First-principles data

harmonic transition-state theory on optB88-vdW//rev-vdW-DF2 gives the reaction Al(CH3)I* → Al(CH3)* + I* on Mo(321) (remark: the same calculation in rev-vdW-DF2 missed its lab check on barriers; no saddle, as the path falls straight to the products; a reactant or product has no intact minimum) a log10 of the backward rate constant in s⁻¹ (300 °C, per site at unit coverages) of 12.3.